Computed values

Calculations on Zn2GeS4 (I-42m) with PBE yield a net spin moment of 0.00 μB/atom.

Calculations on MnFe<sub>3</sub>As<sub>4</sub> (P2<sub>1</sub>/m) with r²SCAN yield a net spin moment of 0.00 μB/atom.

With r²SCAN, we obtain for Ni3Sn-type GdAl<sub>3</sub> a net spin moment of 0.00 μB/atom.

With r²SCAN+rVV10, we obtain for full-Heusler Fe<sub>2</sub>TaAl a net spin moment of 0.00 μB/atom.

With r²SCAN, we obtain for Rb2Pt (Fm-3m) a net spin moment of 0.00 μB/atom.

With r²SCAN+rVV10, we obtain for CuAlCl<sub>4</sub> (P3<sub>1</sub>21) a net spin moment of 0.00 μB/atom.

With r²SCAN+rVV10, we obtain for B<sub>2</sub>SeS<sub>2</sub> (P1) a net spin moment of 0.00 μB/atom.

Calculations on ZnTe (Pa-3) with PBE yield a net spin moment of 0.00 μB/atom.

Calculations on Cs3Tl2InBi2 (Cmcm) with PBE yield a net spin moment of 0.00 μB/atom.

Calculations on TlPdCl<sub>3</sub> (Cmcm) with HSE06 yield a net spin moment of 0.00 μB/atom.

With r²SCAN, we obtain for TiFe7 (Im-3m) a net spin moment of 1.93 μB/atom.

With HSE06+D3, we obtain for AgCuF<sub>6</sub> (R-3) a net spin moment of 0.00 μB/atom.

With r²SCAN+rVV10, we obtain for ordered Mg<sub>0.5</sub>Cd<sub>0.5</sub>Se (R3m) a net spin moment of 0.00 μB/atom.

Calculations on GdZnSi (I4<sub>1</sub>md) with r²SCAN yield a net spin moment of 0.00 μB/atom.

Calculations on NiNbSe<sub>3</sub> (C2/m) with r²SCAN+rVV10 (remark: the magnetic order is undecided) yield a net spin moment of 0.00 μB/atom.

With r²SCAN, we obtain for GdBi(PO<sub>4</sub>)<sub>2</sub> (I-4m2) (remark: the magnetic order is undecided) a net spin moment of 0.58 μB/atom.

Calculations on CdFe<sub>2</sub>S<sub>4</sub> (Pban) with r²SCAN yield a net spin moment of 0.00 μB/atom.

Calculations on Eu2HIF2 (P-3m1) with r²SCAN yield a net spin moment of 2.33 μB/atom.

Calculations on Ba<sub>3</sub>(AsO<sub>4</sub>)As (R3m) with r²SCAN+rVV10 yield a net spin moment of 0.00 μB/atom.

With r²SCAN+U, we obtain for LaCe<sub>2</sub>I<sub>2</sub>Br<sub>5</sub> (I4/mmm) (remark: the magnetic order is undecided) a net spin moment of 0.40 μB/atom.

With r²SCAN, we obtain for NaVTeO6 (Imma) a net spin moment of 0.00 μB/atom.

With r²SCAN+rVV10, we obtain for Cs<sub>3</sub>SbS<sub>4</sub> (Pnma) a net spin moment of 0.00 μB/atom.

With HSE06, we obtain for AgBiF<sub>4</sub> (P-6) a net spin moment of 0.00 μB/atom.

Calculations on SrAlSiN<sub>3</sub> (Cc) with r²SCAN yield a net spin moment of 0.00 μB/atom.